monoclinic B1 K1 Se2 (Cm, #8), at p = 5 GPa by DFT-PBE → electronic DOS in a window of about ±0.2 eV centered on the Fermi energy 0.377 states/eV per atom, Fermi velocity averaged over the Fermi surface 3.172 10⁵ m/s
orthorhombic B4 V3 (Immm, #71) by DFT-r2SCAN → electronic DOS in a window of about ±0.2 eV centered on the Fermi energy 0.384 states/eV per atom
hexagonal Ge1 Lu1 Pd1 (P6_3mc, #186) by PW91 → electronic DOS in a window of about ±0.2 eV centered on the Fermi energy 0.696 states/eV per atom
BaLaSn2O6 (R32) by r2SCAN+D3(BJ) → electronic DOS in a window of about ±0.2 eV centered on the Fermi energy 0.102 states/eV per atom
TaNbC2 (P-6m2) by rev-vdW-DF2 → electronic DOS in a window of about ±0.2 eV centered on the Fermi energy 0.446 states/eV per atom
Ni3 Te8 V1, atomically thin sheet, under an in-plane biaxial strain of +1.5% by DFT-r2SCAN → electronic DOS in a window of about ±0.2 eV centered on the Fermi energy 0.464 states/eV per atom, degree of spin polarisation around E_F 28.04 %, highest spin moment of any atom 1.676 μB
Ni3Sn2Bi2 (Cm), at 6 GPa by DFT-PBE → electronic DOS in a window of about ±0.2 eV centered on the Fermi energy 0.461 states/eV per atom
PbSnSbF (Amm2) by SCAN → electronic DOS in a window of about ±0.2 eV centered on the Fermi energy 0.380 states/eV per atom, Fermi velocity averaged over the Fermi surface 6.517 10⁵ m/s